First-principles data

1. anatase TiO2 supercell of 16 formula units with 1 Nd substituting for Ti and 1 F for O, lowest-energy configuration found, zero stress, space group P1, axes of the ideal anatase cell with a ≤ b: PBEsol on r2SCAN+rVV10 geometries (remark: not checked against measurements) average Born effective charge of Ti along the a axis 6.25 e, average Born dynamical charge of Ti along b 6.35 e, ⟨Z*_cc⟩ of Ti 5.57 e, average Born effective charge of Nd along the a axis 3.77 e, average Born dynamical charge of Nd along b 4.72 e, ⟨Z*_cc⟩ of Nd 4.42 e
2. perovskite BaTiO3 with 3 Nd for Ba and 3 Al for Ti in 8 formula units, one quasi-random cell, stress-free, space group P1, pseudocubic axes a ≤ b ≤ c: PBEsol on r2SCAN+rVV10 geometries (remark: not checked against measurements) average Born effective charge of Ti along the a axis 6.08 e, average Born dynamical charge of Ti along b 6.72 e, ⟨Z*_cc⟩ of Ti 6.63 e, average Born effective charge of Al along the a axis 3.97 e, average Born dynamical charge of Al along b 3.32 e, ⟨Z*_cc⟩ of Al 3.32 e